Computed values

## orthorhombic Hf0.5Zr0.5O2(100) on amorphous SiO2, Zr atom (bonded to 7 O at 2.09 to 2.64 Å and 1 H at 2.15 Å; bonded to the added H; 3.6 Å into the orthorhombic Hf0.5Zr0.5O2 from the interface) at interstitial H (charge -1; 4.1 Å into the orthorhombic Hf0.5Zr0.5O2 from the interface) in a stack
HSE06 ΔSCF results
remark: atoms' shifts narrowly missed their lab check; one small model of the interface; the alloy is an ordered stand-in
core-level Zr 3d binding-energy shift (relative to the mean line inside the orthorhombic Hf0.5Zr0.5O2 without the defect): -0.27 eV

## monoclinic O₂Zr (space group P2₁/c), Ir replacing Zr, charge -1, atom: Zr with 7 O at 2.05 to 2.31 Å, 3.7 Å from the defect
r²SCAN ΔSCF results
remark: such values missed their lab check, which had only other elements
ΔEB(Zr 3d) relative to the perfect crystal: -0.46 eV
initial-state Zr 3d binding-energy shift with respect to the pristine crystal: -0.37 eV
final-state term of the Zr 3d CLS (referenced to the defect-free bulk): -0.09 eV

## ordered Hf₀.₅Zr₀.₅O₂ (space group Pc), H interstitial neighboring interstitial O, polar orthorhombic phase, Hf and Zr in alternate (001) planes, charge -1, on the O site with 2 Hf at 2.04 to 2.14 Å and 1 Zr at 2.17 Å, atom: Zr with 8 O at 2.06 to 2.31 Å, 2.2 Å from the defect
r²SCAN ΔSCF results
remark: such values missed their lab check, which had only other elements
ΔEB(Zr 3d) relative to the perfect crystal: -0.31 eV
initial-state Zr 3d binding-energy shift with respect to the pristine crystal: -0.25 eV
final-state term of the Zr 3d CLS (referenced to the defect-free bulk): -0.06 eV

## ZrSiO4 (space group I41/amd), vacancy of O, charge 0, atom: Zr with 7 O at 2.11 to 2.28 Å, 2.3 Å from the defect
r²SCAN ΔSCF results
remark: such values missed their lab check, which had only other elements
ΔEB(Zr 3d) relative to the perfect crystal: -0.51 eV
initial-state Zr 3d binding-energy shift with respect to the pristine crystal: -0.18 eV
final-state term of the Zr 3d CLS (referenced to the defect-free bulk): -0.33 eV

## alpha-quartz O₂Si, Zr replacing Si neighboring interstitial O, charge -2, atom: Zr with 5 O at 1.96 to 2.04 Å, part of the defect
r²SCAN ΔSCF results
remark: such values missed their lab check, which had only other elements
Zr 3d core-level shift with respect to Zr_Si in the 0 charge state: -2.43 eV
initial-state component of the Zr 3d XPS chemical shift, referenced to zirconium substituting for silicon in the 0 charge state: -2.36 eV
final-state screening term in ΔEB(Zr 3d) relative to Zr_Si(q = 0): -0.07 eV

## monoclinic ZrO₂(010) slab contacted on both sides by TiN(001), with a surplus of 5.5 O atoms nm⁻², Zr atom (bonded to 8 O at 2.00 to 2.63 Å; bonded to the added O; 3.4 Å into the monoclinic ZrO2(010) from the electrode's outer plane) at interstitial O (1.8 Å into the monoclinic ZrO2(010) from the electrode's outer plane) in a stack
r²SCAN ΔSCF results
remark: atoms' shifts narrowly missed their lab check; one small model of the interface; includes a wider rearrangement of the stack; without the defect, a final state screened by an electron from the metal, up to 1 eV under the poorly screened one
Zr 3d BE shift vs. the same atom without the defect: 0.15 eV

## monoclinic HfO2 (space group P21/c), Zr on Hf's site next to interstitial O, charge +2, atom: Zr with 7 O at 2.05 to 2.41 Å, part of the defect
PBEsol ΔSCF on r²SCAN geometries results
remark: such values missed their lab check, which had only other elements
Zr 3d core-level shift with respect to Zr_Hf in the 0 charge state: 0.58 eV

## Pt(111)/a-ZrO₂/Pt(111), Zr atom (bonded to 6 O at 2.00 to 2.27 Å; 3.9 Å into the amorphous ZrO2 from the electrode's outer plane) in a stack
PBEsol ΔSCF on r²SCAN geometries results
remark: atoms' shifts narrowly missed their lab check; one small model of the interface; the shift's zero is unsure by a few tenths of an eV
Zr 3d binding energy shift relative to the average in amorphous ZrO₂ at 3 to 5.5 Å from the metal: 0.07 eV
Zr 3d core-level shift in the initial-state approximation with respect to the mean line in the amorphous ZrO₂ between 3 and 5.5 Å from the metal: 0.06 eV
final-state (relaxation) component of the Zr 3d chemical shift referenced to the mean peak position in amorphous ZrO₂ at 3 to 5.5 Å from the metal: 0.01 eV